First-principles data

compound; symmetry; functional; formation enthalpy [eV atom⁻¹]
C8H10Cl2N6Zn; #15; r2SCAN+rVV10; -0.22
YScGe; #139; DFT (r2SCAN); -0.85